With r2SCAN meta-GGA, we obtain for Na3CeSn2S6 (space group C2/m) a mean Bader effective charge Q_B of Na of 0.86 e, a mean Bader effective charge Q_B of Ce of 1.93 e, a mean Bader effective charge Q_B of Sn of 1.26 e and a mean Bader effective charge Q_B of S of -1.17 e. With r2SCAN meta-GGA, we obtain for tetragonal MnRh2Ir5 (space group I4/mmm, No. 139) a mean Bader effective charge Q_B of Mn of 1.01 e, a mean Bader effective charge Q_B of Rh of 0.10 e and a mean Bader effective charge Q_B of Ir of -0.24 e. With r2SCAN meta-GGA, we obtain for hexagonal LaMnGe3 (space group P6_3/mmc, No. 194) a mean Bader effective charge Q_B of La of 1.51 e, a mean Bader effective charge Q_B of Mn of 0.58 e and a mean Bader effective charge Q_B of Ge of -0.70 e. Calculations on CaAu2Sn (space group P63/mmc) with r2SCAN meta-GGA yield a mean Bader effective charge Q_B of Ca of 1.45 e, a mean Bader effective charge Q_B of Au of -0.89 e and a mean Bader effective charge Q_B of Sn of 0.33 e. With r2SCAN meta-GGA, we obtain for orthorhombic Ba5Rh2Au2 (space group Cmce, No. 64) a mean Bader effective charge Q_B of Ba of 1.10 e, a mean Bader effective charge Q_B of Rh of -1.51 e and a mean Bader effective charge Q_B of Au of -1.24 e. Calculations on monoclinic Y3Cu4In7 (space group C2/m, No. 12) with r2SCAN meta-GGA yield a mean Bader effective charge Q_B of Y of 1.62 e, a mean Bader effective charge Q_B of Cu of -0.50 e and a mean Bader effective charge Q_B of In of -0.41 e. Calculations on CaGa2Te4 (space group I422) with r2SCAN+rVV10 yield a mean Bader effective charge Q_B of Ca of 1.52 e, a mean Bader effective charge Q_B of Ga of 0.69 e and a mean Bader effective charge Q_B of Te of -0.72 e. With r2SCAN meta-GGA, we obtain for hexagonal SrZnAl (space group P-6m2, No. 187) a mean Bader effective charge Q_B of Sr of 1.33 e, a mean Bader effective charge Q_B of Zn of -1.06 e and a mean Bader effective charge Q_B of Al of -0.28 e. With r2SCAN meta-GGA, we obtain for orthorhombic Pd3Ge (space group Pnma, No. 62) a mean Bader effective charge Q_B of Pd of -0.18 e and a mean Bader effective charge Q_B of Ge of 0.55 e. With r2SCAN meta-GGA, we obtain for Y8CoAl3 (space group P63mc) a mean Bader effective charge Q_B of Y of 1.24 e, a mean Bader effective charge Q_B of Co of -2.93 e and a mean Bader effective charge Q_B of Al of -2.34 e. Calculations on Cu5ZnGa2 (space group I4/mmm) with r2SCAN meta-GGA yield a mean Bader effective charge Q_B of Cu of -0.11 e, a mean Bader effective charge Q_B of Zn of 0.18 e and a mean Bader effective charge Q_B of Ga of 0.18 e. Calculations on YAlH6 (space group R-3m) with r2SCAN meta-GGA yield a mean Bader effective charge Q_B of Y of 2.02 e, a mean Bader effective charge Q_B of Al of 2.37 e and a mean Bader effective charge Q_B of H of -0.73 e.